Q: What does DFT (PBEsol) give for a tetragonal ScNdGe(001) slab (I4/mmm, tetragonal) (d_slab = 7.9 Å)?
A: The surface energy is 0.69 J/m².